Within r2SCAN, a neutral Ga vacancy (site 6 of 6) in InGa6P2As5 (Cm) (42-atom cell) is found to have an average nearest-neighbor outward relaxation at the defect site of -0.229 Å and a maximum displacement of a host atom from its unrelaxed position of 0.249 Å.
Within r2SCAN, a neutral Rb vacancy in Rb2SeCl6 (Fm-3m) (36-atom cell) is found to have an average nearest-neighbor outward relaxation at the defect site of 0.029 Å and a maximum displacement of a host atom from its unrelaxed position of 0.051 Å.
A neutral rhodium-on-calcium antisite defect in Ca$_{2}$Rh$_{3}$AlSi$_{4}$ (P$\bar{4}$m2, tetragonal) (supercell of 30 atoms) was studied in r2SCAN, where its average nearest-neighbor outward relaxation at the defect site equals -0.046 Å and its maximum displacement of a host atom from its unrelaxed position equals 0.300 Å.
Within r2SCAN, a neutral indium monovacancy in Ca$_{3}$InO (Pm$\bar{3}$m, cubic) (supercell of 35 atoms) is found to have an average nearest-neighbor outward relaxation at the defect site of 0.068 Å and a maximum displacement of a host atom from its unrelaxed position of 0.083 Å.
Within r2SCAN, a neutral cesium monovacancy (6-fold site) in Cs$_{5}$Nb$_{2}$S$_{4}$Br$_{9}$ (Immm, orthorhombic) (supercell of 40 atoms) is found to have an average nearest-neighbor outward relaxation at the defect site of 0.102 Å and a maximum displacement of a host atom from its unrelaxed position of 0.268 Å.
A neutral gallium-on-magnesium antisite defect in MgPd$_{2}$Ga (P4/mmm, tetragonal) (supercell of 32 atoms) was studied in r2SCAN, where its average nearest-neighbor outward relaxation at the defect site equals -0.026 Å and its maximum displacement of a host atom from its unrelaxed position equals 0.071 Å.
A neutral aluminum-on-gallium antisite defect in GaAl$_{3}$P$_{2}$As$_{2}$ (P$\bar{4}$m2, tetragonal) (supercell of 32 atoms) was studied in PBEsol, where its average nearest-neighbor outward relaxation at the defect site equals 0.004 Å and its maximum displacement of a host atom from its unrelaxed position equals 0.004 Å.
Within r2SCAN, a neutral hafnium-on-iridium antisite defect in ScHfIrPd (F$\bar{4}$3m, cubic) (supercell of 32 atoms) is found to have an average nearest-neighbor outward relaxation at the defect site of 0.082 Å and a maximum displacement of a host atom from its unrelaxed position of 0.100 Å.
Within r²SCAN+D3(BJ), a neutral In vacancy in AuInTe2 (Pbcn) (32-atom cell) is found to have an average nearest-neighbor outward relaxation at the defect site of -0.325 Å and a maximum displacement of a host atom from its unrelaxed position of 1.179 Å.
Within r2SCAN, a neutral Ir vacancy in Ba3Ir4In4 (I-42m) (33-atom cell) is found to have an average nearest-neighbor outward relaxation at the defect site of 0.077 Å and a maximum displacement of a host atom from its unrelaxed position of 0.249 Å.
Within r2SCAN, a neutral silicon monovacancy (6-fold site) in HfGe$_{3}$Si$_{2}$N$_{8}$ (R3m, rhombohedral) (supercell of 28 atoms) is found to have an average nearest-neighbor outward relaxation at the defect site of 0.184 Å and a maximum displacement of a host atom from its unrelaxed position of 0.224 Å.
A neutral Cr vacancy in Ta2CrRu (Fm-3m) (32-atom cell) was studied in r2SCAN, where its average nearest-neighbor outward relaxation at the defect site equals -0.025 Å and its maximum displacement of a host atom from its unrelaxed position equals 0.025 Å.
Within r2SCAN, a neutral palladium monovacancy (site 1 of 4) in MoPd$_{9}$Ag$_{2}$ (P4/mmm, tetragonal) (supercell of 24 atoms) is found to have an average nearest-neighbor outward relaxation at the defect site of -0.071 Å and a maximum displacement of a host atom from its unrelaxed position of 0.111 Å.
A neutral Ni-on-Ge antisite (4-fold site) in Ba2Pt4NiGe3 (P-4m2) (30-atom cell) was studied in r2SCAN, where its average nearest-neighbor outward relaxation at the defect site equals 0.079 Å and its maximum displacement of a host atom from its unrelaxed position equals 0.237 Å.
A neutral oxygen monovacancy (6-fold site) in LaCuO$_{3}$ (Imma, orthorhombic) (supercell of 40 atoms) was studied in r2SCAN, where its average nearest-neighbor outward relaxation at the defect site equals -0.083 Å and its maximum displacement of a host atom from its unrelaxed position equals 0.247 Å.
Within r2SCAN, a neutral Zn vacancy (site 1 of 4) in Zr3PdZn8 (Cm) (36-atom cell) is found to have an average nearest-neighbor outward relaxation at the defect site of -0.080 Å and a maximum displacement of a host atom from its unrelaxed position of 0.100 Å.
Within r2SCAN, a neutral tin monovacancy (next to 2 Au, 3 Cu, 1 In and 3 Sn) in Au$_{2}$Cu$_{3}$InSn$_{6}$ (Cm, monoclinic) (supercell of 36 atoms) is found to have an average nearest-neighbor outward relaxation at the defect site of -0.311 Å and a maximum displacement of a host atom from its unrelaxed position of 2.869 Å.
Within r2SCAN, a neutral selenium monovacancy (site 2 of 2) in Pb$_{6}$S$_{2}$Se$_{3}$Te (P$\bar{1}$, triclinic) (supercell of 36 atoms) is found to have an average nearest-neighbor outward relaxation at the defect site of -0.149 Å and a maximum displacement of a host atom from its unrelaxed position of 0.721 Å.
A neutral zirconium monovacancy in Zr$_{4}$GaSi (I422, tetragonal) (supercell of 24 atoms) was studied in r2SCAN, where its average nearest-neighbor outward relaxation at the defect site equals 0.002 Å and its maximum displacement of a host atom from its unrelaxed position equals 0.168 Å.
A neutral selenium-on-sulfur antisite defect (site 3 of 3) in Zn$_{8}$S$_{5}$Se$_{3}$ (Pmm2, orthorhombic) (supercell of 32 atoms) was studied in HSE06, where its average nearest-neighbor outward relaxation at the defect site equals 0.083 Å and its maximum displacement of a host atom from its unrelaxed position equals 0.090 Å.
A neutral bismuth monovacancy (site 1 of 2) in Y$_{4}$GeBi$_{2}$Te (P2/m, monoclinic) (supercell of 32 atoms) was studied in r2SCAN, where its average nearest-neighbor outward relaxation at the defect site equals -0.043 Å and its maximum displacement of a host atom from its unrelaxed position equals 0.062 Å.
Within r2SCAN, a neutral magnesium monovacancy (next to 4 Ca and 8 Mg) in CaMg$_{5}$La$_{2}$ (C2/m, monoclinic) (supercell of 32 atoms) is found to have an average nearest-neighbor outward relaxation at the defect site of 0.000 Å and a maximum displacement of a host atom from its unrelaxed position of 0.205 Å.
Within r²SCAN+D3(BJ), a neutral Te vacancy (site 3 of 9) in Bi2Sb4Te9 (P3m1) (45-atom cell) is found to have an average nearest-neighbor outward relaxation at the defect site of -0.159 Å and a maximum displacement of a host atom from its unrelaxed position of 0.454 Å.
A neutral Co vacancy in RhCo2Al4 (R-3m) (28-atom cell) was studied in r2SCAN, where its average nearest-neighbor outward relaxation at the defect site equals 0.050 Å and its maximum displacement of a host atom from its unrelaxed position equals 0.187 Å.
Within r2SCAN, a neutral calcium monovacancy in Ca$_{2}$Mg$_{2}$CuP$_{3}$ (P6$_{3}$/mmc, hexagonal) (supercell of 48 atoms) is found to have an average nearest-neighbor outward relaxation at the defect site of 0.011 Å and a maximum displacement of a host atom from its unrelaxed position of 0.145 Å.
A neutral chlorine monovacancy (15-fold site) in Ba$_{7}$F$_{12}$Cl$_{2}$ (P$\bar{6}$, hexagonal) (supercell of 42 atoms) was studied in HSE06, where its average nearest-neighbor outward relaxation at the defect site equals -0.005 Å and its maximum displacement of a host atom from its unrelaxed position equals 0.008 Å.
A neutral manganese monovacancy in YMnGe (Pnma, orthorhombic) (supercell of 24 atoms) was studied in r2SCAN, where its average nearest-neighbor outward relaxation at the defect site equals 0.069 Å and its maximum displacement of a host atom from its unrelaxed position equals 0.199 Å.
Within r2SCAN, a neutral Ga-on-Pd antisite in Ca2Pd3Ga (R-3m) (24-atom cell) is found to have an average nearest-neighbor outward relaxation at the defect site of 0.006 Å and a maximum displacement of a host atom from its unrelaxed position of 0.115 Å.
Within r2SCAN, a neutral Ta vacancy (14-fold site) in Ta3Ni2 (I4/mmm) (25-atom cell) is found to have an average nearest-neighbor outward relaxation at the defect site of -0.029 Å and a maximum displacement of a host atom from its unrelaxed position of 0.107 Å.
A neutral scandium-on-hafnium antisite defect (8-fold site) in ScHf$_{2}$NbO$_{8}$ (I$\bar{4}$, tetragonal) (supercell of 24 atoms) was studied in r2SCAN, where its average nearest-neighbor outward relaxation at the defect site equals 0.040 Å and its maximum displacement of a host atom from its unrelaxed position equals 0.075 Å.
Within r2SCAN, a neutral scandium monovacancy in Sc$_{2}$Au$_{2}$Zn$_{3}$ (C2/m, monoclinic) (supercell of 28 atoms) is found to have an average nearest-neighbor outward relaxation at the defect site of -0.024 Å and a maximum displacement of a host atom from its unrelaxed position of 0.172 Å.
Within r2SCAN, a neutral sulfur monovacancy (next to 3 Sn) in WSn$_{3}$S$_{4}$Se$_{4}$ (R3m, rhombohedral) (supercell of 48 atoms) is found to have an average nearest-neighbor outward relaxation at the defect site of 0.129 Å and a maximum displacement of a host atom from its unrelaxed position of 0.199 Å.